| Compound | Symmetry | Case | Method | Remark | Result |
|---|---|---|---|---|---|
| W2Ta2Si7Ge | I4mm | - | HSEsol | - | cell volume per atom 13.9 Å³ per atom |
| wurtsalt ZnZrN2 | - | ε_biax = +1.5% in the (0001) plane | DFT-LDA | - | cell volume per atom 12.1 Å³ per atom |
| Hf4Si3Ge | Pmm2 | - | r²SCAN | - | minimum optical phonon frequency ω_min at the Γ point (imaginary modes negative) 78.63 cm^-1 |
| Pb3CdS2Se2 | R3m | uniaxial [11-20] strain of -3% | GGA-PBEsol | without LO-TO splitting | highest phonon wavenumber at q = 0 (without LO–TO splitting) 233 cm^-1 |
| ZnCuSb2 | Amm2 | - | PET-OMat-S (machine-learned potential) | - | compression modulus 47 GPa |
| AlBN2 | P3m1 | ε_biax = -1% in the (0001) plane | r²SCAN | - | minimum optical phonon frequency ω_min at the Γ point (imaginary modes negative) 318.0 cm^-1; Tr(κL)/3 at 300 K 38.56 W/m-K; phonon thermal conductivity κph in the plane normal to c at 300 K 32.73 W/m-K; c-axis lattice thermal conductivity at 300 K 50.21 W/m-K; directionally averaged lattice thermal conductivity at 300 K without isotope scattering 38.97 W/m-K |
| CdAl2Te2Se2 | C2 | - | r²SCAN | without LO-TO splitting | highest phonon wavenumber at q = 0 (without LO–TO splitting) 358 cm^-1 |
| Mg2CdNd | Fm-3m | - | MACE-MPA-0 (machine-learned potential) | - | compression modulus 42 GPa |
| Be4CdSSe4 | Imm2 | - | vdW-DF2 | - | hole effective mass (harmonic mean over directions) 0.432 m0 |
| W2TiS5Te | Cm | - | HSE06+D3(BJ) | - | calculated minimum direct band gap 0.768 eV |
| SnPbAuI7 | P1 | - | MACE-MPA-0+D3(BJ) (machine-learned potential) | - | ΔEf -0.68 eV/atom |
| Rh2Ge | P-62m | - | optB88-vdW | - | calculated band gap Eg 0.00 eV |